First-principles data

[LAK on r²SCAN geometries] amorphous InGaZnO_x (In/Ga/Zn molar ratio 2/3/1), In atom (neighbours O at 2.09, 2.12, 2.12, 2.18 and 2.47 Å; nearest metal Ga at 3.00 Å; 5.31 Å from the defect) at an O vacancy holding one H (charge 0; as H on metal; the missing O was bonded to 1 In and 2 Ga; nearest metals Ga at 1.7 Å, In at 2.2 Å, Ga at 2.4 Å, Ga at 3.4 Å and Ga at 3.8 Å) (remark: not checked against measurements; a learned potential made the glass; the isotropic part lacks core polarization; this form is never the stable one in HSE06): isotropic ¹¹⁵In hyperfine coupling = 709 MHz, principal ¹¹⁵In hyperfine value (smallest in size) = 668 MHz, principal ¹¹⁵In hyperfine value (middle in size) = 671 MHz, principal ¹¹⁵In hyperfine value (largest in size) = 787 MHz